Within vdW-DF2, hexafluoroacetylacetone (enol) adsorbed on Mo(110), with half a layer of O in threefold hollows (2×1) (adsorbed without dissociation, 0.89/nm²) (remark: at best metastable, as a reacted form is lower in r2SCAN+rVV10) is found to have a shortest bond from adsorbate O to surface Mo of 2.16 Å.